[r²SCAN] Zr₄SnC₂Sb in P6̄m2, at 9 GPa: atomic volume = 17.1 Å³ per atom
[rMS-RPBEl] PtLi₇ in Fm3̄m: average DOS within approximately ±0.2 eV of the Fermi level = 0.340 states/eV per atom
[vdW-DF-cx] BaRuN3 in Pmc21: atomic volume = 17.5 Å³ per atom
[HSE] alpha-silver gallium oxide in R3̄m, (0001) in-plane biaxial strain of +1.5%: computed direct gap E_g,dir = 3.445 eV, harmonic mean of the directional hole effective masses = 0.949 m0, energy relative to the unstrained structure = 4.848 meV per atom, mean in-plane normal stress in the tension-positive convention = 4.394 GPa; vs experiment: unstrained AgGaO2 (β, cristobalite structure, Pna21): band gap = 2.18 eV